Ba2BiIrO6 (R-3, No. 148) by r²SCAN → heat of formation -1.91 eV per atom
Br32Ga8Ge3Pd (C2/m, No. 12) by HSE06+D3 → heat of formation -0.80 eV per atom